1. Ni3Al (Pm-3m), interstitial P, most stable site, P next to 6 Ni: r²SCAN (remark: run without spin, though r2SCAN would give the crystal moments) lowest of the three local vibrational mode energies of P (host atoms fixed) 60 meV, second-lowest of the three local vibrational mode energies of P (host atoms fixed) 60 meV, energy of the highest of the three local vibrational modes of P in a frozen host lattice 60 meV